When cubic K3Bi is calculated with r2SCAN shifted to the HSE06 gap with spin–orbit coupling, the α at 589 nm (direct transitions only) is 23 per μm and the ideal solar cell efficiency for a 0.5 μm thick absorber with direct absorption only is 8.1 %.
We ran r2SCAN+rVV10 on monoclinic SrSbS2I [P21/m] and found that its centroid of the occupied I 5p PDOS (E_VBM = 0) is -1.57 eV.
When TaCoRuIn [F-43m] is calculated with r2SCAN meta-GGA, the 450 nm reflectance is 51 %, the 550 nm reflectance is 52 %, the 633 nm reflectance is 48 % and the 650 nm reflectance is 47 %.
When monoclinic Fe2NbS3 [P21/m] is calculated with r2SCAN+rVV10, the bulk elastic modulus is 36 GPa.
We ran r2SCAN meta-GGA on trigonal TiPd7Cu4 [P-3m1] and found that its ρλ along the worst axis is 20.8 ×10⁻¹⁶ Ω m².
We ran r2SCAN meta-GGA on MgRh6Si4 [P-6m2] and found that its Rh 4d orbital occupancy per atom is 8.4, its occupied Rh 4d band center relative to the Fermi level is -2.94 eV, its Si 3p orbital occupancy per atom is 2.7 and its occupied Si 3p band center relative to the Fermi level is -4.35 eV.
We ran r2SCAN+rVV10 on CaAl6(SO4)4(OH)12 [R-3m] and found that its hole eff. mass (ab plane) is 3.7 m_0 and its hole effective mass along [001] is 39 m_0.
When monoclinic MnAlB [C2/m] is calculated with r2SCAN meta-GGA, the stiffness matrix element C44 is 142 GPa, the stiffness matrix element C55 is 171 GPa, the stiffness matrix element C66 is 132 GPa, the stiffness matrix element C15 is -9.8 GPa, the stiffness matrix element C25 is 0.3 GPa and the stiffness matrix element C35 is -18.0 GPa.
We ran r2SCAN meta-GGA on Ba2Au3Zn4In [P-4m2] and found that its theoretical band gap is 0.00 eV.
We ran r2SCAN meta-GGA on Cu3Al2 [R-3m] and found that its real permittivity ε′ at 633 nm is -1.7 and its imaginary permittivity ε″ at 633 nm is 32.
When hexagonal LaAu6Al4 [P-6m2] is calculated with r2SCAN meta-GGA, the plasma frequency is 4.91 eV, the rms Fermi velocity ⟨v_F²⟩^(1/2) is 6.96 ×10⁵ m/s, the figure of merit ρ_0λ is 15.7 ×10⁻¹⁶ Ω m², the minimum plasma energy ħω_p is 4.55 eV, the ω_p,max is 5.56 eV and the product of bulk resistivity and mean free path (ρ_0λ) along the optimal axis is 11.6 ×10⁻¹⁶ Ω m².
We ran r2SCAN+rVV10 on C9H19Cl2N3O5Pt [P-1] and found that its cohesive energy per atom with spin-orbit coupling (SOC) is 4.31 eV atom⁻¹.